First-principles data

At the r²SCAN level, UNiSb₂ (P4/nmm) shows a resistivity times mean free path along worst axis of 57.5 ×10⁻¹⁶ Ω m².